Computed values

r²SCAN + SOC gives AuRbI3 [#12] a SOC-induced valence-band spin splitting of 0.00 meV, a VB spin-splitting coefficient α of 0.00 eV Å, a spin-splitting energy ΔE (CB) of 0.00 meV and a k-linear conduction-band spin-splitting coefficient of 0.00 eV Å.
r²SCAN + SOC predicts that BaSbS2F [#129] has a SOC-induced valence-band spin splitting of 0.00 meV, a VB spin-splitting coefficient α of 0.00 eV Å, a spin-splitting energy ΔE (CB) of 0.00 meV and a k-linear conduction-band spin-splitting coefficient of 0.00 eV Å.
r²SCAN + SOC predicts that Na2PtB2O6 [#148] has a SOC-induced valence-band spin splitting of 0.00 meV, a VB spin-splitting coefficient α of 0.00 eV Å, a spin-splitting energy ΔE (CB) of 0.00 meV and a k-linear conduction-band spin-splitting coefficient of 0.00 eV Å.
r²SCAN + SOC predicts that Cd3GeO5 [#129] has a SOC-induced valence-band spin splitting of 0.00 meV, a VB spin-splitting coefficient α of 0.00 eV Å, a spin-splitting energy ΔE (CB) of 0.00 meV and a k-linear conduction-band spin-splitting coefficient of 0.00 eV Å.
r²SCAN + SOC predicts that NbCs2SCl5 [#107] has a SOC-induced valence-band spin splitting of 0.00 meV and a spin-splitting energy ΔE (CB) of 0.00 meV.
r²SCAN + SOC gives Pb2SrGeTe4 [#10] a SOC-induced valence-band spin splitting of 0.00 meV, a VB spin-splitting coefficient α of 0.00 eV Å, a split-off gap in the conduction band of 0.91 eV, a spin-splitting energy ΔE (CB) of 0.00 meV and a k-linear conduction-band spin-splitting coefficient of 0.00 eV Å.
r²SCAN + SOC gives LiK3P2O7 [#20] a SOC-induced valence-band spin splitting of 3 meV and a spin-splitting energy ΔE (CB) of 0.00 meV.
r²SCAN + SOC predicts that rock-salt AgBr [Fm-3m] has a SOC-induced valence-band spin splitting of 0.00 meV, a VB spin-splitting coefficient α of 0.00 eV Å, a spin-splitting energy ΔE (CB) of 0.00 meV and a k-linear conduction-band spin-splitting coefficient of 0.00 eV Å.
r²SCAN + SOC predicts that Zn2MgNa2Se4 [#12] has a SOC-induced valence-band spin splitting of 0.00 meV, a VB spin-splitting coefficient α of 0.00 eV Å, a spin-splitting energy ΔE (CB) of 0.00 meV and a k-linear conduction-band spin-splitting coefficient of 0.00 eV Å.
r²SCAN + SOC predicts that BaMgSnTe3 [P21/m] has a SOC-induced valence-band spin splitting of 0.00 meV, a VB spin-splitting coefficient α of 0.00 eV Å, a spin-splitting energy ΔE (CB) of 0.00 meV and a k-linear conduction-band spin-splitting coefficient of 0.00 eV Å.
r²SCAN + SOC gives MgSr2RaSi2O8 [#164] a SOC-induced valence-band spin splitting of 0.00 meV, a VB spin-splitting coefficient α of 0.00 eV Å, a spin-splitting energy ΔE (CB) of 0.00 meV and a k-linear conduction-band spin-splitting coefficient of 0.00 eV Å.
r²SCAN + SOC predicts that Cd3Te2Se [#9] has a SOC-induced valence-band spin splitting of 0.00 meV and a spin-splitting energy ΔE (CB) of 0.00 meV.
r²SCAN + SOC gives PdSeO3 [P21/m] a SOC-induced valence-band spin splitting of 0.00 meV, a VB spin-splitting coefficient α of 0.00 eV Å, a spin-splitting energy ΔE (CB) of 0.00 meV and a k-linear conduction-band spin-splitting coefficient of 0.00 eV Å.
r²SCAN + SOC gives ZnCdMg6O8 [#123] a SOC-induced valence-band spin splitting of 0.00 meV, a VB spin-splitting coefficient α of 0.00 eV Å, a spin-splitting energy ΔE (CB) of 0.00 meV and a k-linear conduction-band spin-splitting coefficient of 0.00 eV Å.
r²SCAN + SOC gives BeMgH4 [#141] a SOC-induced valence-band spin splitting of 0.00 meV, a VB spin-splitting coefficient α of 0.00 eV Å, a spin-splitting energy ΔE (CB) of 0.00 meV and a k-linear conduction-band spin-splitting coefficient of 0.00 eV Å.
r²SCAN + SOC gives Fe2Mg4LiH13 [#194] a SOC-induced valence-band spin splitting of 0.00 meV, a VB spin-splitting coefficient α of 0.00 eV Å, a spin-splitting energy ΔE (CB) of 0.00 meV and a k-linear conduction-band spin-splitting coefficient of 0.00 eV Å.